[GGA-PBE] InLiOTe in Pmm2, orthorhombic, ε_biax = -1.6% in the (001) plane: average DOS within approximately ±0.2 eV of the Fermi level = 0.230 states/eV per atom, average electron speed at the Fermi level = 5.032 10⁵ m/s